## Se in Pm-3m
WC results
density of electronic states g(E) within roughly 0.4 eV on either side of the Fermi level: 0.525 states/eV per atom

## HfNb3WC5 in R3m
DFT (r2SCAN) results
density of electronic states g(E) within roughly 0.4 eV on either side of the Fermi level: 0.310 states/eV per atom

## Sc3Rh2Cu in P2/m
DFT-PBEsol results
density of electronic states g(E) within roughly 0.4 eV on either side of the Fermi level: 0.593 states/eV per atom

## Co3PdNi3 in R3, neutral missing palladium atom, 28-atom supercell
DFT-PBEsol results
density of electronic states g(E) within roughly 0.4 eV on either side of the Fermi level: 1.205 states/eV per atom
spin polarisation in the vicinity of the Fermi level: -63.96 %
cell spin magnetic moment: 28.92 μ_B
maximum local spin moment: 1.786 μ_B

## Au3Ag3Al2 in P-62m
DFT-PBEsol results
density of electronic states g(E) within roughly 0.4 eV on either side of the Fermi level: 0.215 states/eV per atom

## Pd13In3 in Amm2, cadmium on the indium site (next to 1 In and 11 Pd), 1 in every 6 substituted
hybrid DFT (HSE06) results
density of electronic states g(E) within roughly 0.4 eV on either side of the Fermi level: 0.479 states/eV per atom

## Ba3Au3In6SiGe2 in Fmm2
DFT (r2SCAN) results
density of electronic states g(E) within roughly 0.4 eV on either side of the Fermi level: 0.327 states/eV per atom
mixing energy relative to BaAuIn2Ge and BaAuIn2Si in the I4mm structure: 0.200 meV atom⁻¹

## CaMg2Au2 in I4/mmm, Hf substituting for Ca, 1 in 5
DFT-PBEsol results
density of electronic states g(E) within roughly 0.4 eV on either side of the Fermi level: 0.469 states/eV per atom

## Sr3Ru2O7 in Ccce
DFT (r2SCAN) results
density of electronic states g(E) within roughly 0.4 eV on either side of the Fermi level: 0.253 states/eV per atom
spin polarisation in the vicinity of the Fermi level: -93.70 %
maximum local spin moment: 1.245 μ_B

## YAlSi in P31m
hybrid DFT (HSE06) results
density of electronic states g(E) within roughly 0.4 eV on either side of the Fermi level: 0.323 states/eV per atom

## Sr4Nb3O10 in I4/mmm, yttrium on the strontium site (9-fold site), 1 in every 8 substituted
r2SCAN+SOC results
density of electronic states g(E) within roughly 0.4 eV on either side of the Fermi level: 0.282 states/eV per atom

## Mo9NiSi6 in C2, neutral Mo vacancy (6-fold site), 32-atom cell
DFT (LDA) results
density of electronic states g(E) within roughly 0.4 eV on either side of the Fermi level: 0.552 states/eV per atom

## TiNiSi4 in C2/m, neutral antisite nickel on the titanium sublattice, 36-atom supercell
BEEF-vdW results
density of electronic states g(E) within roughly 0.4 eV on either side of the Fermi level: 0.377 states/eV per atom

## SrIrGe3 in I4mm, neutral missing germanium atom (5-fold site), 25-atom supercell
DFT-PBEsol results
density of electronic states g(E) within roughly 0.4 eV on either side of the Fermi level: 0.406 states/eV per atom

## Ba3Sc2TaO9 in P-3m1
r2SCAN+SOC results
density of electronic states g(E) within roughly 0.4 eV on either side of the Fermi level: 0.550 states/eV per atom

## Hf2ReS3Se2Te in Cm
r2SCAN+rVV10 results
density of electronic states g(E) within roughly 0.4 eV on either side of the Fermi level: 0.212 states/eV per atom

## Mg3Ni4P4 in C2/m
hybrid DFT (HSE06) results
density of electronic states g(E) within roughly 0.4 eV on either side of the Fermi level: 0.285 states/eV per atom

## Y2TiNbGe2 in P-4m2, neutral Y vacancy, 24-atom cell
TM results
density of electronic states g(E) within roughly 0.4 eV on either side of the Fermi level: 0.827 states/eV per atom

## MgPd4Sb in C2/m, neutral missing palladium atom (next to 3 Mg, 7 Pd and 2 Sb), 36-atom supercell
TM results
density of electronic states g(E) within roughly 0.4 eV on either side of the Fermi level: 0.389 states/eV per atom

## NbW3Mo2 in P4/mmm, neutral Mo vacancy, 24-atom cell
DFT (r2SCAN) results
density of electronic states g(E) within roughly 0.4 eV on either side of the Fermi level: 0.548 states/eV per atom

## ordered Ge1.5Si1.5C in Pmm2, neutral missing silicon atom (site 2 of 3), 32-atom supercell
TM results
density of electronic states g(E) within roughly 0.4 eV on either side of the Fermi level: 0.145 states/eV per atom

## Ti2CoNiSi2 in Pmc2_1, neutral antisite nickel on the titanium sublattice (next to 4 Co, 2 Ni and 5 Si), 24-atom supercell
HSE03 results
remark: doubtful: the average over energy may be far from the value at the Fermi level itself, and can even change the other way
density of electronic states g(E) within roughly 0.4 eV on either side of the Fermi level: 0.531 states/eV per atom

## ordered MoVS2.5Se1.5 in Pm, neutral missing vanadium atom (next to 1 S and 5 Se), 24-atom supercell
HISS results
remark: doubtful: the cell, or its vacuum, may be too small for this result
density of electronic states g(E) within roughly 0.4 eV on either side of the Fermi level: 0.233 states/eV per atom

## Y5Hf3As8 in R-3m, germanium on the arsenic site (next to 3 Hf and 3 Y), 1 in every 16 substituted
TM results
density of electronic states g(E) within roughly 0.4 eV on either side of the Fermi level: 0.285 states/eV per atom